Relaxed structures from a DFT study of the aqueous cleavage of the Si-N bond of Si(SiH3)3-NHSiH3 (a cluster model of silicon-rich nitride) by F⁻; 3 further explicit waters

They can include metastable forms and fragments. Learned potentials proposed many of the starting structures.

The reactants' complex (1 F, 19 H, 1 N, 3 O and 5 Si atoms, charge -1, singlet), relaxed in B3LYP-D4 in a continuum of water:
29
pbc="F F F"
Si 0.479 0.708 -2.006
Si 1.303 0.246 0.146
Si 2.921 -1.452 -0.058
Si 2.364 2.183 0.945
N 0.002 -0.226 1.219
Si 0.012 -0.186 2.951
F -3.586 -0.55 -0.701
O -2.372 1.449 0.485
O -1.705 -2.227 -0.138
O -3.433 -0.265 -3.268
H -0.36 -0.414 -2.507
H 1.635 0.871 -2.93
H -0.331 1.953 -2.045
H 4.041 -1.022 -0.938
H 2.321 -2.684 -0.64
H 3.484 -1.804 1.275
H 3.143 1.928 2.186
H 1.38 3.264 1.22
H 3.307 2.654 -0.105
H -1.226 -2.381 -0.966
H -1.375 -0.362 3.445
H 0.542 1.132 3.38
H 0.862 -1.238 3.571
H -2.863 0.713 0.029
H -1.541 1.022 0.772
H -2.444 -1.597 -0.382
H -0.585 -0.979 0.816
H -3.482 -0.372 -2.276
H -2.493 -0.367 -3.478

An intermediate (1 F, 19 H, 1 N, 3 O and 5 Si atoms, charge -1, singlet), relaxed in B3LYP-D4 in a continuum of water:
29
pbc="F F F"
Si 1.972 1.016 -0.254
Si -0.37 0.867 -0.429
Si -1.254 1.936 -2.328
Si -0.643 2.906 0.932
N -1.401 -0.105 0.636
Si -2.192 -1.583 0.178
F -0.221 -0.729 -1.439
O 2.456 -2.481 1.326
O 1.441 -2.784 -1.199
O 0.46 -1.104 2.711
H 2.426 1.112 1.164
H 2.773 -0.07 -0.887
H 2.395 2.29 -0.909
H -0.903 1.342 -3.652
H -2.746 1.94 -2.253
H -0.841 3.37 -2.383
H -0.425 2.713 2.406
H 0.283 4.025 0.562
H -2.01 3.525 0.854
H 0.807 -2.033 -1.299
H -3.215 -1.84 1.23
H -1.282 -2.753 0.156
H -2.907 -1.518 -1.122
H -1.899 0.41 1.362
H 3.253 -1.938 1.229
H 0.889 -3.58 -1.226
H 2.115 -2.6 0.404
H -0.133 -0.76 2.009
H 1.172 -1.575 2.222

An intermediate (1 F, 19 H, 1 N, 3 O and 5 Si atoms, charge -1, singlet), relaxed in B3LYP-D4 in a continuum of water:
29
pbc="F F F"
Si -1.995 0.591 1.322
Si 0.148 -0.304 1.683
Si 0.46 -2.569 2.223
Si 2.044 1.073 1.492
N 0.312 -0.743 -0.434
Si -0.836 -1.878 -1.168
F -0.008 0.099 3.412
O 0.15 1.747 -1.513
O 2.318 1.268 -2.868
O -2.168 1.91 -2.675
H -1.967 2.061 1.556
H -2.961 0.011 2.296
H -2.545 0.364 -0.041
H 0.727 -3.441 1.046
H 1.617 -2.703 3.152
H -0.731 -3.117 2.929
H 2.89 0.768 0.305
H 2.899 0.929 2.703
H 1.649 2.507 1.407
H 1.274 -1.056 -0.598
H -1.618 -1.186 -2.216
H -0.087 -3.014 -1.752
H -1.754 -2.381 -0.119
H 0.244 0.229 -0.875
H 0.257 2.436 -0.842
H 1.475 1.498 -2.343
H 2.215 1.721 -3.717
H -2.746 1.326 -2.164
H -1.266 1.855 -2.201

A reactant or product on its own (13 H, 1 N and 5 Si atoms, singlet), relaxed in B3LYP-D4 in a continuum of water:
19
pbc="F F F"
Si -0.941 2.638 -0.33
N -0.769 1.188 0.594
Si 0.033 -0.312 0.204
Si 2.087 -0.511 1.338
Si 0.481 -0.467 -2.097
Si -1.334 -2.131 0.796
H -2.279 3.24 -0.095
H 0.078 3.673 -0.004
H -0.792 2.283 -1.761
H -1.075 1.261 1.568
H 3.019 0.579 0.936
H 1.884 -0.416 2.81
H 2.74 -1.815 1.044
H 1.115 -1.794 -2.326
H -0.758 -0.39 -2.915
H 1.423 0.585 -2.562
H -0.614 -3.415 0.575
H -1.713 -2.051 2.234
H -2.585 -2.147 -0.01
